DFT results

| formula | system | theory | avg. bond length (stretching bonds) [Å] |
|---|---|---|---|
| α-cristobalite SiO₂(101) surface with 4.9 single silanol groups per nm² | band of the B-O stretch of O bonded to B and Si (mixed with the symmetric B-O stretch of OH bonded to B; one mode per cell) at the reacting site before the step B-O-H* + Hf(NMe2)4 → B-O-Hf(NMe2)3* + HNMe2 (earlier: BCl3 binds at O-H and loses Cl as HCl, then H2O replaces the grafted group's Cl with OH, releasing HCl (twice)), A_cell = 1.6 nm² | rev-vdW-DF2 | 1.364 |